Within HSE06, the (010) facet of monoclinic Mg1 Sn5 Te6 [C2/m, No. 12] (slab thickness = 13.2 Å) is found to have an E_vac − E_VBM of 4.79 eV.